Computed values

Formula	Space group	Functional	Density of states within about 0.4 eV of the Fermi level [states/eV per atom]
Ga3N2As	P3m1, no. 156	DFT-HSE06	0.060